First-principles data

At the r²SCAN level, a neutral Ta-on-Rh antisite in TaV5Rh2 [P-4m2] (32-atom cell) shows a mean outward shift of the defect site's first shell of neighbours of 0.025 Å and a largest shift of a host atom of 0.047 Å.

According to r²SCAN, a neutral germanium antisite on the antimony site in Au2GeSb [R-3m] (28-atom cell) has a mean outward shift of the defect site's first shell of neighbours of -0.116 Å and a largest shift of a host atom of 0.123 Å.